First-principles data

hydroxylated (-111) surface of monoclinic HfO2 with 2.3 terminal OH/nm² and 2.3 bridging OH/nm², band of the Hf-O stretch of O bonded to Hf and Si (mixed with the skeletal bend at Si bonded to three C and O; one mode per cell) at the reacting site after the step O-H* + SiMe3Cl → O-SiMe3* + HCl, A_cell = 1.3 nm² / rev-vdW-DF2 (remark: such values missed their lab check in r2SCAN+rVV10; the product may have lower forms; less sure, as it couples to atoms that were held) / vibrational frequency in the harmonic approximation 408 cm-1
gaseous SnHF2⁺, singlet, cation of: difluorohydridotin / ωB97X-D3(BJ) / harmonic normal-mode frequency no. 1 of 6 counted from the lowest 180 cm-1 / harmonic normal-mode frequency no. 2 of 6 counted from the lowest 430 cm-1 / harmonic normal-mode frequency no. 3 of 6 counted from the lowest 452 cm-1 / harmonic normal-mode frequency no. 4 of 6 counted from the lowest 734 cm-1 / harmonic normal-mode frequency no. 5 of 6 counted from the lowest 745 cm-1 / harmonic normal-mode frequency no. 6 of 6 counted from the lowest 2083 cm-1
β-phase Si3N4 (0001) surface with areal densities of 6.0 NH2/nm² and 6.0 NH/nm², band of the antisymmetric deformation of CH3 bonded to N (12 modes per cell) at the reacting site after the step N-H* + Hf(NMe2)4 → N-Hf(NMe2)3* + HNMe2, A_cell = 1.5 nm² / rev-vdW-DF2 (remark: such values missed their lab check in r2SCAN+rVV10; the product may have lower forms) / harmonic freq. (intensity-weighted avg.) 1433 cm-1
Si(001)-(2×1) surface terminated with hydrogen except at the reaction site, band of the symmetric B-H stretch of BH2 bonded to two Si (one mode per cell) at the reacting site after the step B2H6(g) → BH3* + BH3(g) (at the two atoms of one dimer (bare Si and bare Si)), A_cell = 2.4 nm² / r2SCAN+rVV10 (remark: the product may have lower forms) / vibrational frequency in the harmonic approximation 2513 cm-1 / band position with Morse anharmonic correction 2410 cm-1 / harmonic frequency ω of the deuterated analog (D for H) 1815 cm-1
2H-tungsten(IV) selenide, N_Se–Nb_W pair, 2H polytype, at the measured lattice, charge 0, Cs symmetry, local vibrational mode: the 3rd highest of 3 / RPBE / vibrational frequency in the harmonic approximation 548 cm-1
MgO (Fm-3m), interstitial H next to interstitial H, charge 0, C3v symmetry, local vibrational mode: the 2nd highest of 4, a hindered rotation of H2, far from harmonic, 2-fold degenerate / HSE06 at r2SCAN's lattice (remark: the structure may be metastable in r2SCAN; the structure changed as it relaxed) / harmonic mode frequency ω (78-site supercell, Brillouin zone sampled at one point) 1634 cm-1
α-cristobalite SiO2(101) with 4.9 single silanols per nm², band of the C-H stretch of CH bonded to two C and Hf (8 modes per cell) at the reacting site after the step O-H* + Hf(MeCp)2Me(OMe) → O-Hf(MeCp)2(OMe)* + CH4, 1.6 nm² cell / rev-vdW-DF2 (remark: such values missed their lab check in r2SCAN+rVV10; the product may have lower forms) / harmonic freq. (intensity-weighted avg.) 3163 cm-1
diamond-cubic Ge (Fd-3m), interstitial F next to interstitial H, at the measured lattice, charge 0, C3v symmetry, local vibrational mode: the highest of 3, mainly a stretch of Ge-H / DFT-r2SCAN (remark: the structure may be metastable in r2SCAN; rough, as the stretch pulls hard on its neighbours) / vibrational frequency in the harmonic approximation 2060 cm-1 / harmonic mode frequency ω (64-site supercell, Brillouin zone sampled at one point) 2063 cm-1 / harmonic wavenumber with deuterium substituted for the hydrogen atom of the defect 1463 cm-1
wurtzite gallium mononitride (P63mc, #186), point defect Si_N, charge -1, C3v symmetry, local vibrational mode: the 2nd highest of 2, in a phonon gap / PBEsol at r2SCAN's lattice (remark: its lab check passed, but had no case like this) / vibrational frequency in the harmonic approximation 500 cm-1
monoclinic zirconium(IV) oxide, C_O–H_i pair, charge +1, at a 3-fold site of O, C1 symmetry, local vibrational mode: the 2nd highest of 3, a bend or wag of H across its bond to C / HSE06 at r2SCAN's lattice / vibrational frequency in the harmonic approximation 1384 cm-1
molybdenite (moly disulfide) (P63/mmc, #194), H_i–H_i pair, 2H polytype, at the measured lattice, charge 0, Ci symmetry, local vibrational mode: the 4th highest of 4, mainly a rattling of the whole H2 molecule / DFT-r2SCAN / vibrational frequency in the harmonic approximation 628 cm-1
gaseous PbCl2, name: lead dichloride / ωB97X-D3(BJ) / harmonic normal-mode frequency no. 1 of 3 counted from the lowest 105 cm-1 / harmonic normal-mode frequency no. 2 of 3 counted from the lowest 321 cm-1 / harmonic normal-mode frequency no. 3 of 3 counted from the lowest 341 cm-1
gaseous SiI3, name: triiodosilyl radical / ωB97X-D3(BJ) / harmonic normal-mode frequency no. 1 of 6 counted from the lowest 70 cm-1 / harmonic normal-mode frequency no. 2 of 6 counted from the lowest 71 cm-1 / harmonic normal-mode frequency no. 3 of 6 counted from the lowest 116 cm-1 / harmonic normal-mode frequency no. 4 of 6 counted from the lowest 291 cm-1 / harmonic normal-mode frequency no. 5 of 6 counted from the lowest 431 cm-1 / harmonic normal-mode frequency no. 6 of 6 counted from the lowest 431 cm-1
hydroxylated α-Al2O3(0001) surface with 15.3 bridging OH groups per nm², band of the C-C stretch of CH bonded to two C and Hf (mixed with the bend of CH bonded to two C and Hf; the highest in wavenumber of 4 such; one mode per cell) at the reacting site after the step O-H* + Hf(MeCp)2Me(OMe) → O-Hf(MeCp)2(OMe)* + CH4, A_cell = 1.4 nm² / rev-vdW-DF2 (remark: such values missed their lab check in r2SCAN+rVV10; the product may have lower forms) / vibrational frequency in the harmonic approximation 1489 cm-1
Pt(111), with a quarter layer of O in fcc hollows (2×2), band of the antisymmetric Pt-O stretch of O bonded to three Pt (8 modes per cell), 1.1 nm² cell / rev-vdW-DF2 (remark: such values missed their lab check in r2SCAN+rVV10) / harmonic freq. (intensity-weighted avg.) 397 cm-1
anatase TiO2 (I41/amd), interstitial H next to interstitial H, charge +2, C2h symmetry, local vibrational mode: the 2nd highest of 4, shared by the defect's H and H / DFT-r2SCAN / vibrational frequency in the harmonic approximation 3571 cm-1 / harmonic vibrational frequency of the doubly deuterated defect (both H → D) 2597 cm-1 / ¹⁸O-labelled mode wavenumber in the harmonic approximation (label replacing one ¹⁶O at 0.98 Å from the H of the defect) 3561 cm-1
4H-SiC (P63mc), Sc on Si's site next to interstitial H, 4H polytype, charge -2, Cs symmetry, local vibrational mode: the 3rd highest of 3 / PBEsol at r2SCAN's lattice / harmonic mode frequency ω (96-site supercell, Brillouin zone sampled at one point) 1249 cm-1
tungstenite (tungsten(IV) sulfide) (P63/mmc, #194), V_S–H_i pair, 2H polytype, at the measured lattice, charge +1, C3v symmetry, local vibrational mode: the 2nd highest of 2, 2-fold degenerate / DFT-HSE06 / vibrational frequency in the harmonic approximation 840 cm-1
monoclinic indium gallium zinc oxide (InGaZnO4) (P2/m, #10), V_In–H_i pair, Ga and Zn ordered in rows, charge -2, Cs symmetry, local vibrational mode: the 2nd highest of 3, a bend or wag of H across its bond to O / RPBE at r2SCAN's lattice / vibrational frequency in the harmonic approximation 832 cm-1
monoclinic hafnium zirconate (HfZrO4) (Pc, #7), point defect H_i, polar orthorhombic phase, Hf and Zr in alternate (001) planes, charge -1, C1 symmetry, local vibrational mode: the highest of 3 / RPBE at r2SCAN's lattice / harmonic mode frequency ω (96-site supercell, Brillouin zone sampled at one point) 1550 cm-1
zinc-blende SiGe (F-43m), Sn on Ge's site next to interstitial H, an ordered alloy, charge -1, C3v symmetry, local vibrational mode: the 4th highest of 4, mostly of atoms other than the defect's H, in a phonon gap / DFT-r2SCAN (remark: its lab check passed, but had no case like this; the cell may be too small) / vibrational frequency in the harmonic approximation 261 cm-1 / harmonic vibrational frequency with silicon-30 substituted for silicon-28 at a site 1.61 Å from the defect's hydrogen atom 254 cm-1
gaseous TaOI2, name: diiodooxotantalum / ωB97X-D3(BJ) / harmonic normal-mode frequency no. 1 of 6 counted from the lowest 40 cm-1 / harmonic normal-mode frequency no. 2 of 6 counted from the lowest 52 cm-1 / harmonic normal-mode frequency no. 3 of 6 counted from the lowest 174 cm-1 / harmonic normal-mode frequency no. 4 of 6 counted from the lowest 196 cm-1 / harmonic normal-mode frequency no. 5 of 6 counted from the lowest 277 cm-1 / harmonic normal-mode frequency no. 6 of 6 counted from the lowest 1042 cm-1
monoclinic gallium sesquioxide, C_O–V_O pair, charge +2, at a 3-fold site of O and a 4-fold site of O, C1 symmetry, local vibrational mode: the only one / HSE06 at r2SCAN's lattice (remark: its lab check passed, but had no case like this; the structure may be metastable in r2SCAN; may lie within the host's longitudinal optical band) / vibrational frequency in the harmonic approximation 825 cm-1
clean Si0.75Ge0.25(001)-2×1, band of the rock of SiH2 bonded to two Si (mixed with the motion of the slab's own bonds; torsion of SiH2 bonded to Si; the lower in wavenumber of 2 such; one mode per cell) at the reacting site after the step Si2H6(g) → Si2H5* + H* (at the two atoms of one dimer (bare Si and bare Si)), A_cell = 2.4 nm² / r2SCAN+rVV10 (remark: the product may have lower forms; less sure, as it couples to atoms that were held) / vibrational frequency in the harmonic approximation 343 cm-1 / harmonic frequency ω of the deuterated analog (D for H) 258 cm-1